Calculated properties

Compound; System; Functional; Remark; Result
bare Ru(0001); "reaction [C8H10N]* + HfCp(NMe2)3 → NMe2* + [C8H10N]Hf(C5H5)(NMe2)2* (HfCp(NMe2)3 = (cyclopentadienyl)tris(dimethylamido)hafnium) at a full inhibitor layer of N,N-dimethylaniline (bound by PhNMe2 → C8H10N* + ½ H2; 1.9 per nm²), 1.57 nm² cell, gas at 10 Pa"; transition-state theory on r2SCAN+rVV10; "not checked against measurements; from a constrained structure, not a true saddle; with estimated vibrations"; "log10 of the prefactor of the reaction from the adsorbed state in s⁻¹ (250 °C) 8.4; log10 of the rate constant of the reaction from the adsorbed state in s⁻¹ (250 °C) -38.2"
clean molybdenum (110) surface; "reaction [C4H9S]* + Mo(cht)(CO)3 → [C4H9S]Mo(cht)(CO)2* + CO (Mo(cht)(CO)3 = tricarbonyl(cycloheptatriene)molybdenum) at a full inhibitor layer of butanethiol (bound by BuSH → C4H9S* + ½ H2; 5.9 per nm²), less one molecule per cell,, surface cell area 1.54 nm², p = 10 Pa"; transition-state theory on r2SCAN+rVV10; "not checked against measurements; a structure isn't fully relaxed; from a constrained structure, not a true saddle; with estimated vibrations"; "log10 of the prefactor of the reaction from the adsorbed state in s⁻¹ (250 °C) 10.3; log10 of the rate constant of the reaction from the adsorbed state in s⁻¹ (250 °C) -33.4"
a-SiO2 (4.1 OH/nm²); "reaction [C2H3O2]* + Ru(EtCp)(dmpd) → dmpd* + [C2H3O2]Ru(EtCp) (Ru(EtCp)(dmpd) = (2,4-dimethylpentadienyl)(ethylcyclopentadienyl)ruthenium) at a full inhibitor layer of acetic acid (bound by AcOH + OH* → C2H3O2* + H2O; 3.4 per nm²), less one molecule per cell,, surface cell area 1.45 nm², p = 10 Pa"; transition-state theory on r2SCAN+rVV10; "not checked against measurements; a higher saddle may lie on the way; from a constrained structure, not a true saddle; one patch of a glass that a learned potential made; the slab has a lower form; with estimated vibrations"; "log10 of the prefactor of the reaction from the adsorbed state in s⁻¹ (250 °C) 13.6; log10 of the rate constant of the reaction from the adsorbed state in s⁻¹ (250 °C) -27.5"
a-HfO2 (6.7 OH/nm²); "reaction O-[C4H12NSi]* + HfCp2Cl2 → O-Hf(C5H5)2Cl* + [C4H12NSi]Cl (HfCp2Cl2 = dichlorobis(cyclopentadienyl)hafnium) at a full inhibitor layer of bis(dimethylamino)dimethylsilane (bound by SiMe2(NMe2)2 + H* → SiC4H12N* + C2H7N; 1.7 per nm²), surface cell area 1.19 nm², p = 10 Pa"; transition-state theory on r2SCAN+rVV10; "not checked against measurements; from a constrained structure, not a true saddle; one patch of a glass that a learned potential made; with estimated vibrations"; "log10 of the prefactor of the reaction from the adsorbed state in s⁻¹ (250 °C) 13.4; log10 of the rate constant of the reaction from the adsorbed state in s⁻¹ (250 °C) -23.0"
TiN(100) (clean surface); "reaction [C5H8O2]H* + RuO4 → [C5H8O2]ORuO2(OH)* at a full inhibitor layer of pivalic acid (bound by tBuCOOH → C5H9O2* + ½ H2; 3.9 per nm²), surface cell area 1.78 nm², p = 10 Pa"; transition-state theory on r2SCAN+rVV10; "not checked against measurements; an unconfirmed saddle; each molecule is taken to wait as the bound ion; its electronic state is in doubt; the adsorbed precursor is ionized, so this holds only at about one per cell; the reference layer relaxed to a lower form; with estimated vibrations"; "log10 of the prefactor of the reaction from the adsorbed state in s⁻¹ (250 °C) 11.7; log10 of the rate constant of the reaction from the adsorbed state in s⁻¹ (250 °C) -3.1"
clean tungsten (110) surface; reaction HCOOH → O2CH* + H* (by O-H scission), surface cell area 1.13 nm², p = 10 Pa; transition-state theory on r2SCAN+rVV10; "this method missed its lab check on sticking probabilities; with estimated vibrations"; "log10 of the prefactor of the reaction from the adsorbed state in s⁻¹ (250 °C) 13.2; log10 of the rate constant of the reaction from the adsorbed state in s⁻¹ (250 °C) 8.2"
amorphous Si3N4 with 4.3×10¹⁴ cm⁻² NH2 and 4.3×10¹⁴ cm⁻² NH; "reaction [CH3O3S]* + HfCp(NMe2)3 → NMe2* + [CH3O3S]Hf(C5H5)(NMe2)2 (HfCp(NMe2)3 = (cyclopentadienyl)tris(dimethylamido)hafnium) at a full inhibitor layer of methanesulfonic acid (bound by MeSO3H + NH2* → CH3SO3* + NH3; 3.4 per nm²), surface cell area 1.16 nm², p = 10 Pa"; transition-state theory on r2SCAN+rVV10; "not checked against measurements; from a constrained structure, not a true saddle; its edge-sharing tetrahedra may be unusually reactive; one patch of a glass that a learned potential made; the slab has a lower form; with estimated vibrations"; "log10 of the prefactor of the reaction from the adsorbed state in s⁻¹ (250 °C) 11.0; log10 of the rate constant of the reaction from the adsorbed state in s⁻¹ (250 °C) -27.9"
a-Al2O3 (7.2 OH/nm²); "reaction O-H* + Hf(NMe2)4 → O-Hf(NMe2)3* + HNMe2 (Hf(NMe2)4 = tetrakis(dimethylamido)hafnium) at a full inhibitor layer of aniline (bound by aniline + OH* → C6H6N* + H2O; 4.5 per nm²), less one molecule per cell,, surface cell area 1.11 nm², p = 10 Pa"; transition-state theory on r2SCAN+rVV10; "not checked against measurements; from a constrained structure, not a true saddle; one patch of a glass that a learned potential made; the slab has a lower form; with estimated vibrations"; "log10 of the prefactor of the reaction from the adsorbed state in s⁻¹ (250 °C) 8.9; log10 of the rate constant of the reaction from the adsorbed state in s⁻¹ (250 °C) -32.0"
clean copper (111) surface; "reaction MoCl5 → MoCl5* (between the inhibitors) at a full inhibitor layer of butanethiol (bound by BuSH → C4H9S* + ½ H2; 6.1 per nm²), less one molecule per cell,, surface cell area 1.48 nm², p = 10 Pa"; transition-state theory on r2SCAN+rVV10; "not checked against measurements; each molecule is taken to wait as the bound ion; from a constrained structure, not a true saddle; the adsorbed precursor is ionized, so this holds only at about one per cell; the top may be a constrained point on the way into the layer; with estimated vibrations"; "log10 of the prefactor of the reaction from the adsorbed state in s⁻¹ (400 °C) 12.2; log10 of the rate constant of the reaction from the adsorbed state in s⁻¹ (400 °C) 9.9"